DFT results

HSE06 predicts that C₁₀H₁₄B₂CdCl₄N₂O₄ (space group P-1, No. 2) has a calculated minimum direct energy gap of 4.12 eV and a calculated fundamental gap including spin–orbit effects of 4.12 eV.
HSE06 gives BiInIr₂Nb₂ (space group I-42d, No. 122) a calculated minimum direct energy gap of 1.04 eV, a calculated fundamental gap including spin–orbit effects of 1.03 eV and a calculated spin-orbit-corrected direct band-gap energy of 1.03 eV.
HSE06 predicts that Tl2Pd3PtS6 (space group P-3m1) has a calculated minimum direct energy gap of 1.85 eV, a calculated fundamental gap including spin–orbit effects of 1.45 eV and a calculated spin-orbit-corrected direct band-gap energy of 1.82 eV.
r²SCAN+rVV10 predicts that C₁₄H₁₈N₂O₄S (space group P-1, No. 2) has a calculated minimum direct energy gap of 3.19 eV.